First-principles data

r2SCAN gives Pd3Al7 in Im-3m a nearest neighbours (Pd–Al) of 2.55 Å.